crystal & space group & case & theory & largest local d moment surviving at long times in the paramagnet [Bohr magnetons] & largest equal-time local magnetic moment of any d shell [Bohr magnetons] & mass enhancement m*/m \\
\hline
TaNbS$_{4}$ & #164 & (0001)-plane biaxial strain: -2% & PBEsol+DMFT & 0.219 & 1.688 & 1.072 \\
TiGeSe & #129 & - & PBEsol+DMFT & 0.102 & 1.572 & 1.152 \\